DFT results

- ordered SrGaAlTe₀.₅S₃.₅ (Cm, No. 8), -2.4% axial strain in the [100] direction: r2SCAN volume 24.6 Å³ per atom
- Ta₂Mo₃ (I4/mmm, No. 139): SevenNet-0 (machine-learned potential) formation energy -0.25 eV per atom
- NiRhF₆ (R3̄, No. 148), ε_biax = -1.2% in the (0001) plane: LDA density of states within about 0.2 eV of the Fermi level 0.881 states/eV per atom, spin polarisation near the Fermi level -32.64 %, largest spin moment on one atom 1.625 μB
- ordered In₀.₂₅Ga₀.₇₅As₀.₅Sb₀.₅ (R3m, No. 160), ε_biax = -1.5% in the (112̄0) plane: PET-OMat-S (machine-learned potential) lowest optical phonon at the zone centre (negative if imaginary) 24.19 cm⁻¹
- SrPbBr₂Cl₂ (P4̄m2, No. 115): PET-OMAD-S (machine-learned potential) highest zone-centre vibration of the computed cell 159.9 cm⁻¹
- LaLu₂Cu (P4mm, No. 99): HSE06 (remark: without LO-TO splitting) highest zone-center phonon frequency 126 cm⁻¹
- AgRhS₂ (R3m, No. 160): SOGGA mean electron effective mass 0.24 electron masses
- ordered ZnS₀.₅Te₀.₅ (P3m1, No. 156), +3% axial strain in the [112̄0] direction: PBE0-1/3 lowest optical phonon at the zone centre (negative if imaginary) 37.27 cm⁻¹